Simulation summary

Sc2CoNi (P4/mmm) by r²SCAN -> scandium site moment -0.20 μ_B, cobalt site moment 1.32 μ_B, nickel site moment 0.37 μ_B
TlCeCu2F8 (I422) by r2SCAN+U -> cerium site moment -0.80 μ_B, copper site moment 0.71 μ_B, fluorine site moment 0.05 μ_B
Ca5In2Sb (I4/mcm) by r²SCAN -> indium site moment 0.09 μ_B, antimony site moment 0.03 μ_B
PdRhO4 (P2_1/c) by r²SCAN -> rhodium site moment 0.44 μ_B
LiBaEuO3 (Cmcm) by r²SCAN -> europium site moment 5.98 μ_B
YFeO4 (I41/amd) by r2SCAN+U -> iron site moment 2.40 μ_B, oxygen site moment 0.05 μ_B
VNi8 (I4/mmm) by r²SCAN -> vanadium site moment -0.42 μ_B
Ag2Co2NpS6 (C2/m) by r²SCAN -> cobalt site moment 0.11 μ_B, neptunium site moment 2.86 μ_B
Ba4IrGa (C2/c) by r²SCAN -> iridium site moment 0.03 μ_B, gallium site moment 0.17 μ_B
TiCo6P4 (P-6m2) by r²SCAN -> titanium site moment 0.59 μ_B
Ca2LaMg2 (Cmcm) by r²SCAN -> lanthanum site moment 0.08 μ_B
C14H22Cl4N2NiO10 (P-1) by r2SCAN+rVV10 -> nickel site moment 1.69 μ_B